Computed values

1. bare Ir(111), ordered monolayer of the phosphonic acid C18H39O3P (R-PO(OH)2 → RPO3H* + ½ H2, R = octadecyl), 3.93 molecules per nm², 1 per cell: r2SCAN+rVV10 on rev-vdW-DF2 geometries (remark: not checked against measurements; a thicker slab probably binds a little more strongly) reaction energy per molecule (from the uncoated surface and the gas, negative if favourable) -2.99 eV
2. bare (111)-oriented aluminum surface, ordered monolayer of the phosphonic acid C6H7O3P (R-PO(OH)2 → RPO3H* + ½ H2, R = phenyl), 2-molecule cell, 4.84 molecules/nm²: rev-vdW-DF2 (remark: not checked against measurements; a thicker slab binds a little more weakly) reaction energy per molecule (from the uncoated surface and the gas, negative if favourable) -2.78 eV, reaction energy per area (from the uncoated surface and the gas, negative if favourable) -13.4 eV/nm²
3. pristine MgO(100), ordered monolayer of the amine C12H27N (R-NH2 → RNH2*, R = dodecyl), 1-molecule cell, 3.79 molecules/nm²: BEEF-vdW on rev-vdW-DF2 geometries (remark: not checked against measurements) reaction energy per molecule (from the uncoated surface and the gas, negative if favourable) -1.16 eV
4. bare (111)-oriented gold surface, ordered monolayer of the carboxylic acid C7H5F9O2 (R-COOH → RCOO* + ½ H2, R = 1H,1H,2H,2H-perfluorohexyl), 1-molecule cell, 3.43 molecules/nm²: BEEF-vdW on rev-vdW-DF2 geometries (remark: not checked against measurements; without the herringbone reconstruction) reaction energy per molecule (from the uncoated surface and the gas, negative if favourable) 0.04 eV, work function of the uncoated surface 5.37 eV
5. clean h-La2O3(0001) surface, ordered monolayer of the alcohol C8H18O (R-OH → RO* + H*, R = octyl, H* on a surface anion), 2-molecule cell, 4.99 molecules/nm²: rev-vdW-DF2 (remark: not checked against measurements; includes a rearrangement of the surface) reaction energy per molecule (from the uncoated surface and the gas, negative if favourable) -1.64 eV, reaction energy per area (from the uncoated surface and the gas, negative if favourable) -8.2 eV/nm²
6. bare (111)-oriented rhodium surface, ordered monolayer of the phosphonic acid C7H9O3P (R-PO(OH)2 → RPO3H* + ½ H2, R = benzyl), 1-molecule cell, 3.22 molecules/nm²: r2SCAN+rVV10 on rev-vdW-DF2 geometries (remark: not checked against measurements) reaction energy per molecule (from the uncoated surface and the gas, negative if favourable) -2.15 eV, work function of the uncoated surface 5.25 eV
7. pristine NiAl(110), ordered monolayer of the carboxylic acid C7H6O2 (R-COOH → RCOO* + ½ H2, R = phenyl), 2-molecule cell, 4.33 molecules/nm²: BEEF-vdW on rev-vdW-DF2 geometries (remark: not checked against measurements) reaction energy per molecule (from the uncoated surface and the gas, negative if favourable) -1.72 eV, work function of the uncoated surface 4.89 eV
8. hydroxylated monoclinic-phase ZrO2 (-111), bridging OH density 4.5 per nm², ordered monolayer of the aminosilane C12H29NSi (O-H* + R-SiMe2(NMe2) → O-SiMe2R* + HNMe2, R = octyl), 1-molecule cell, 2.25 molecules/nm²: r2SCAN+rVV10 on rev-vdW-DF2 geometries (remark: not checked against measurements; includes a rearrangement of the surface) reaction energy per molecule (from the uncoated surface and the gas, negative if favourable) -1.51 eV